Calculated properties

r²SCAN, with faces that a learned potential relaxed and DFT didn't predicts that farringtonite Mg3(PO4)2 [P21/c, monoclinic] has a formation energy of a 5 nm nanoparticle from MLIP-relaxed slabs (no DFT relaxation) of -2.772 eV per atom.

r²SCAN+rVV10, with faces that a learned potential relaxed and DFT didn't predicts that Ca6Bi3O2 [I4/mmm] has a formation energy of a 5 nm nanoparticle from MLIP-relaxed slabs (no DFT relaxation) of -1.665 eV per atom.

r²SCAN, with faces that a learned potential relaxed and DFT didn't gives orthorhombic Nb2N3 [Pnma, orthorhombic] a formation energy of a 5 nm nanoparticle from MLIP-relaxed slabs (no DFT relaxation) of -0.948 eV per atom.

r²SCAN+rVV10, with faces that a learned potential relaxed and DFT didn't predicts that tetragonal Er4SiSe3 [I4/mmm, tetragonal] (face: (0 0 1)) has a formation energy of a 5 nm nanoparticle from MLIP-relaxed slabs (no DFT relaxation) of -1.639 eV per atom.

r²SCAN+U, with faces that a learned potential relaxed and DFT didn't gives Ho2NiMnO6 [P21/c] a formation energy of a 5 nm nanoparticle from MLIP-relaxed slabs (no DFT relaxation) of -2.762 eV per atom.

r²SCAN, with faces that a learned potential relaxed and DFT didn't predicts that hexagonal BiScO2 [P63/mmc, hexagonal] (face: (0 0 1)) has a formation energy of a 5 nm nanoparticle from MLIP-relaxed slabs (no DFT relaxation) of -2.425 eV per atom.

r²SCAN+rVV10, with faces that a learned potential relaxed and DFT didn't gives orthorhombic Li4Ce3Ge4 [Immm, orthorhombic] a formation energy of a 5 nm nanoparticle from MLIP-relaxed slabs (no DFT relaxation) of -0.517 eV per atom.

r²SCAN+rVV10, with faces that a learned potential relaxed and DFT didn't predicts that orthorhombic InSn2S4 [Cmmm, orthorhombic] has a formation energy of a 5 nm nanoparticle from MLIP-relaxed slabs (no DFT relaxation) of -0.499 eV per atom.

r²SCAN+rVV10, with faces that a learned potential relaxed and DFT didn't gives monoclinic Cs2SiSe4 [C2/m, monoclinic] a formation energy of a 5 nm nanoparticle from MLIP-relaxed slabs (no DFT relaxation) of -0.982 eV per atom.

r²SCAN+rVV10, with faces that a learned potential relaxed and DFT didn't predicts that monoclinic Ga2Si2O7 [P21/c, monoclinic] has a formation energy of a 5 nm nanoparticle from MLIP-relaxed slabs (no DFT relaxation) of -2.505 eV per atom.

r²SCAN, with faces that a learned potential relaxed and DFT didn't gives orthorhombic HfTaC [Pnma, orthorhombic] a formation energy of a 5 nm nanoparticle from MLIP-relaxed slabs (no DFT relaxation) of -0.333 eV per atom.

r²SCAN, with faces that a learned potential relaxed and DFT didn't gives trigonal Ni3Pt2Sn4 [P3m1, trigonal] a formation energy of a 5 nm nanoparticle from MLIP-relaxed slabs (no DFT relaxation) of -0.142 eV per atom.

r²SCAN, with faces that a learned potential relaxed and DFT didn't predicts that cubic Zr3Ta3N [Fd-3m, cubic] has a formation energy of a 5 nm nanoparticle from MLIP-relaxed slabs (no DFT relaxation) of -0.195 eV per atom.

r²SCAN, with faces that a learned potential relaxed and DFT didn't gives orthorhombic Sc4NiTe [Pnma, orthorhombic] a formation energy of a 5 nm nanoparticle from MLIP-relaxed slabs (no DFT relaxation) of -0.420 eV per atom.

r²SCAN+rVV10, with faces that a learned potential relaxed and DFT didn't gives orthorhombic Zn7P10 [Fdd2, orthorhombic] a formation energy of a 5 nm nanoparticle from MLIP-relaxed slabs (no DFT relaxation) of -0.113 eV per atom.

r²SCAN+rVV10, with faces that a learned potential relaxed and DFT didn't gives tetragonal Sr2TaO4 [I4/mmm, tetragonal] a formation energy of a 5 nm nanoparticle from MLIP-relaxed slabs (no DFT relaxation) of -3.029 eV per atom.

r²SCAN+rVV10, with faces that a learned potential relaxed and DFT didn't gives tetragonal ScAl2Ge [I4/mmm, tetragonal] a formation energy of a 5 nm nanoparticle from MLIP-relaxed slabs (no DFT relaxation) of -0.271 eV per atom.